With PBEsol, we obtain for AuZn3 (Pmm2) an isotropic aggregate VS of 1.913 km/s and a Debye temperature from elastic constants of 261.1 K.
With PBEsol, we obtain for TaBiSr2O6 (#12) an isotropic aggregate VS of 2.640 km/s and a Debye temperature from elastic constants of 360.2 K.
Calculations on Al8P5Bi3 (#38) with r2SCAN yield an isotropic aggregate VS of 3.025 km/s and a Debye temperature from elastic constants of 345.7 K.
Calculations on In3Y2LaSe6 (#15) with PET-OMat-S (machine-learned potential) yield an isotropic aggregate VS of 1.945 km/s and a Debye temperature from elastic constants of 207.1 K.
Calculations on BaCa3Te4 (Cmmm) with PBEsol yield an isotropic aggregate VS of 2.182 km/s and a Debye temperature from elastic constants of 222.9 K.
Calculations on Ga5NiTaTi (#123) with r2SCAN yield an isotropic aggregate VS of 2.935 km/s and a Debye temperature from elastic constants of 393.9 K.
With PET-MAD-S 1.6 (machine-learned potential), we obtain for RhRuZrMg (#215) an isotropic aggregate VS of 2.972 km/s and a Debye temperature from elastic constants of 389.9 K.
Calculations on SnGa3Co4 (#166) with PBEsol yield an isotropic aggregate VS of 2.698 km/s and a Debye temperature from elastic constants of 389.6 K.
Calculations on InLaRb2O4 (#10) with PBEsol yield an isotropic aggregate VS of 2.541 km/s and a Debye temperature from elastic constants of 326.2 K.
With MACE-MPA-0 (machine-learned potential), we obtain for SnMgKRbTe4 (#89) an isotropic aggregate VS of 1.340 km/s and a Debye temperature from elastic constants of 131.8 K.
Calculations on TiV2CrN4 (Imma) (Imma order with 62% unlike pairs) with MACE-MPA-0 (machine-learned potential) yield an isotropic aggregate VS of 4.005 km/s and a Debye temperature from elastic constants of 650.2 K.
Calculations on ZrAl2O5 (#63) with PBEsol yield an isotropic aggregate VS of 4.317 km/s and a Debye temperature from elastic constants of 642.9 K.
Calculations on Ag3BrI2 (#44) with PBEsol yield an isotropic aggregate VS of 0.997 km/s and a Debye temperature from elastic constants of 106.3 K.
Calculations on K2CaI4 (#12) (in the CaTl2I4 lattice) with PBEsol yield an isotropic aggregate VS of 1.377 km/s and a Debye temperature from elastic constants of 133.7 K.
Calculations on Al3Ga2InSb6 (#146) with r2SCAN yield an isotropic aggregate VS of 2.510 km/s and a Debye temperature from elastic constants of 266.7 K.
Calculations on Au2Sn3Pb (P42/mcm) with PET-OMat-S (machine-learned potential) yield an isotropic aggregate VS of 0.650 km/s and a Debye temperature from elastic constants of 73.64 K.
With HSE06, we obtain for InCuNiPd (#47) an isotropic aggregate VS of 2.422 km/s and a Debye temperature from elastic constants of 332.9 K.
With PBEsol, we obtain for Co5WCr2 (#65) an isotropic aggregate VS of 3.558 km/s and a Debye temperature from elastic constants of 532.5 K.
Calculations on Co3Al3Si (R-3m) with r2SCAN yield an isotropic aggregate VS of 4.352 km/s and a Debye temperature from elastic constants of 621.5 K.
Calculations on MgZrPd2 (I4mm) with MACE-MPA-0 (machine-learned potential) yield an isotropic aggregate VS of 1.839 km/s and a Debye temperature from elastic constants of 236.5 K.
With optB88-vdW, we obtain for TaPt (Pmma) an isotropic aggregate VS of 2.381 km/s and a Debye temperature from elastic constants of 311.8 K.
With HISS, we obtain for RhNb2 (#69) an isotropic aggregate VS of 2.133 km/s and a Debye temperature from elastic constants of 283.8 K.
Calculations on MnCu2SiS3Se (#8) with PBEsol yield an isotropic aggregate VS of 2.505 km/s and a Debye temperature from elastic constants of 316.3 K.
With PBEsol, we obtain for Ni5Co2Sn (I4/mmm) an isotropic aggregate VS of 3.016 km/s and a Debye temperature from elastic constants of 445.8 K.
Calculations on Co7V (#187) with r2SCAN (remark: doubtful) yield an isotropic aggregate VS of 3.261 km/s and a Debye temperature from elastic constants of 490.4 K.
With PBEsol, we obtain for TiCr2AlC2 (P63/mmc) an isotropic aggregate VS of 5.109 km/s and a Debye temperature from elastic constants of 764.4 K.
With r2SCAN, we obtain for YSi2 (#12) an isotropic aggregate VS of 3.846 km/s and a Debye temperature from elastic constants of 469.1 K.
With MACE-MPA-0 (machine-learned potential), we obtain for NiTiSrAs2 (#22) an isotropic aggregate VS of 2.059 km/s and a Debye temperature from elastic constants of 250.6 K.
With SevenNet-0 (machine-learned potential), we obtain for AlZn2CuTe4 (#39) an isotropic aggregate VS of 1.768 km/s and a Debye temperature from elastic constants of 192.8 K.
Calculations on Li2Ba2AsBi (#40) with PET-OMAD-S (machine-learned potential) yield an isotropic aggregate VS of 2.090 km/s and a Debye temperature from elastic constants of 222.7 K.
With MACE-MPA-0 (machine-learned potential), we obtain for Cu2TlAlSe4 (Ama2) an isotropic aggregate VS of 1.701 km/s and a Debye temperature from elastic constants of 196.1 K.
Calculations on Mn2IrCo2PtAl2 (P-4m2) with PBEsol yield an isotropic aggregate VS of 2.879 km/s and a Debye temperature from elastic constants of 411.7 K.